Within r²SCAN+rVV10, orthorhombic InS (101) on a tetragonal AgAlSe₂ (103) substrate is found to have a work of separation of 0.506 J/m², a shortest distance across of 2.25 Å and an interface dipole of -1.12 eV.